Computed values

Calculations on cubic TiRhCu₄ (No. 216) with HISS yield a volume of 12.6 Å³/atom. With r2SCAN meta-GGA, we obtain for tetragonal Fe₄Ti₂SiGe (No. 123) (3 + 3 superlattice) a volume of 11.5 Å³/atom. With rSCAN, we obtain for orthorhombic Cu₂GeTeSe₂ (No. 36) a volume of 23.2 Å³/atom. With PET-OMAD-S (machine-learned potential), we obtain for IrSi2 (C2/m) a volume of 14.7 Å³/atom.